Computed values

[DFT (r2SCAN)] La2N2Te (space group C2/c): density of states effective mass for electrons = 0.51 m0, NC (300 K) = 9e+18 per cm³, energy separation between the two lowest conduction bands = 0.76 eV, hole eff. mass = 0.74 m0, DOS effective mass m*_DOS (holes) = 3.0 m0, effective density of states in the valence band at room temperature = 1.3e+20 per cm³
[r2SCAN+rVV10] Bi2Ca4Te (space group I-42d, no. 122): conduction-band effective mass = 1.50 m0
[DFT (r2SCAN)] Pd3Ag2Au3 (space group Immm): CIE L* = 80, a* (CIELAB colour) = 2, colour coordinate b* = 4, chroma C* = 4
[DFT (r2SCAN)] SnAlGa5 (space group P4/mmm, no. 123): average partial charge on gallium by Bader partitioning = -0.16 e, average partial charge on aluminum by Bader partitioning = 0.72 e, average partial charge on tin by Bader partitioning = 0.07 e
[r2SCAN+rVV10 shifted to the HSE06 gap] ZnPbK2Cl6 (space group R-3, no. 148): static refractive index n(0) = 1.84, electronic part of the relative permittivity (εel) = 3.39, refractive index at 589 nm = 1.89, Δn(λ → ∞) = 0.040, optical birefringence at 589 nm = 0.044, Vd = 24
[hybrid DFT (HSE06)] TlNa4F5 (space group C2/m, no. 12): theoretical smallest valence-to-conduction band separation at the same k-point = 3.98 eV, theoretical Eg (with SOC) = 3.76 eV, theoretical Eg^dir (with SOC) = 3.76 eV
[DFT (r2SCAN)] Ga3Au3Sr (space group Pmmn, no. 59): bulk resistivity times mean free path along the axis where the product is largest = 21.8 ×10⁻¹⁶ Ω m²
[DFT (r2SCAN)] Pt2Rh3Cr (space group Cmmm, no. 65): average partial charge on chromium by Bader partitioning = 0.99 e, average partial charge on rhodium by Bader partitioning = -0.12 e, average partial charge on platinum by Bader partitioning = -0.31 e
[hybrid DFT (HSE06)] Mg3PN (space group Pnma): theoretical bandgap = 2.37 eV
[DFT (r2SCAN)] SnNi9Hf2 (space group P4/mmm, no. 123): average QTAIM atomic volume of Hf = 11.9 Å³, average QTAIM atomic volume of Ni = 12.5 Å³, average QTAIM atomic volume of Sn = 14.8 Å³
[DFT (r2SCAN)] BiGa3Pt4Sr2 (space group P-4m2, no. 115): electron occupation of the 5d subshell per platinum atom = 9.1, occupied Pt 5d band center relative to the Fermi level = -3.34 eV, electron occupation of the 4s subshell per gallium atom = 1.4, occupied Ga 4s band center relative to the Fermi level = -6.63 eV, electron occupation of the 4p subshell per gallium atom = 2.3, occupied Ga 4p band center relative to the Fermi level = -3.31 eV
[r2SCAN shifted to the HSE06 gap] AlLi3Rb2O4 (space group Ibam, no. 72): energy at which direct absorption first reaches 1 per micrometre = 6.26 eV, theoretical absorption onset relative to the band gap = 0.53 eV, energy at which direct absorption first reaches 10 per micrometre = 6.92 eV, absorption coefficient at 589 nm from direct transitions = 0.00 per μm, η_max of an ideal 0.5 μm thick solar cell (direct transitions only) = 0.0 %
[r2SCAN+rVV10] C5H7BrO2Pd (space group P-1, no. 2): modulus of elasticity in shear = 7.0 GPa, modulus of elasticity = 17.8 GPa, Poisson's ratio = 0.27, density = 2.72 g cm⁻³, bulk modulus B = 12.4 GPa, elastic anisotropy (universal index) = 1.5
[r2SCAN+U] Ni5Sr6O15 (space group R32, no. 155): bulk modulus B0 = 117 GPa
[DFT (r2SCAN)] Zn11CoSr (space group C2/m, no. 12): average partial charge on strontium by Bader partitioning = 1.30 e, average partial charge on cobalt by Bader partitioning = -0.23 e, average partial charge on zinc by Bader partitioning = -0.10 e
[r2SCAN+U] CoAgLiCl6 (space group C2/c, no. 15): magnetic moment per atom = 0.00 μB/atom
[r2SCAN+rVV10] AgNaKP (space group P21/m, no. 11): electric field gradient Vzz at K = -1.21 ×10²¹ V/m², K-site field-gradient asymmetry parameter = 0.66, magnitude of the K quadrupole coupling constant = 1.77 MHz, highest-frequency K NQR line = 0.945 MHz, electric field gradient Vzz at Na = -0.59 ×10²¹ V/m², Na-site field-gradient asymmetry parameter = 0.99
[r2SCAN+U] NiLiOF2 (space group P21/c, no. 14): theoretical bandgap = 3.39 eV
[DFT (r2SCAN)] GaInIrCa (space group C2/m, no. 12): average QTAIM atomic volume of Ca = 14.0 Å³, average QTAIM atomic volume of Ir = 26.9 Å³, average QTAIM atomic volume of In = 24.0 Å³, average QTAIM atomic volume of Ga = 18.7 Å³
[r2SCAN+rVV10 shifted to the HSE06 gap] InLiRbBr3 (space group P21/m, no. 11): refractive index at 589 nm for light polarized at 21° to a = 1.85, refractive index at 589 nm for light polarized along b = 1.89, n at 589 nm along the indicatrix axis 24° from the crystallographic c axis = 1.90
[DFT (r2SCAN)] ZnNi6B3 (space group Cmc21, no. 36): E_f = -0.20 eV per atom
[DFT (r2SCAN)] LiAcOS (space group P4/nmm): E_above_hull = 0.0 meV atom⁻¹, E_coh = 5.44 eV per atom, density = 6.17 g cm⁻³, formation energy per atom including spin-orbit coupling = -2.710 eV per atom
[DFT (r2SCAN)] RhNiGd2B2N2 (space group P-4m2, no. 115): maximum spin moment within an atomic sphere = 6.89 Bohr magnetons, altermagnetic stabilisation energy, min E_other − min EAM = -3.0 meV per magnetic atom
[DFT (r2SCAN)] CeScSe3 (space group Cmcm): electric field gradient Vzz at Sc = -1.60 ×10²¹ V/m², Sc-site field-gradient asymmetry parameter = 0.26, magnitude of the Sc quadrupole coupling constant = 8.51 MHz, highest-frequency Sc NQR line = 1.81 MHz